DFT results

With r2SCAN meta-GGA, we obtain for the 197Au Mössbauer spectrum of Ca8RhAu2 (#12) a Mössbauer quadrupole splitting of gold of 0.86 mm/s, a principal EFG component V_zz at the Au site of 7.43 ×10²¹ V/m² and an Au-site field-gradient asymmetry parameter of 0.77. Calculations on the 193Ir Mössbauer spectrum of LaIrSbO (#129) with r2SCAN meta-GGA yield a Mössbauer quadrupole splitting of iridium of 0.83 mm/s, a principal EFG component V_zz at the Ir site of 5.38 ×10²¹ V/m² and an Ir-site field-gradient asymmetry parameter of 0.00. Calculations on the 193Ir Mössbauer spectrum of SmIr4B4 (#86) with r2SCAN meta-GGA yield a Mössbauer quadrupole splitting of iridium of 1.99 mm/s, a principal EFG component V_zz at the Ir site of 11.2 ×10²¹ V/m² and an Ir-site field-gradient asymmetry parameter of 0.99. With r2SCAN meta-GGA, we obtain for the 197Au Mössbauer spectrum of TiV5Au2 (P-4m2) a Mössbauer quadrupole splitting of gold of 0.18 mm/s, a principal EFG component V_zz at the Au site of 1.70 ×10²¹ V/m² and an Au-site field-gradient asymmetry parameter of 0.05.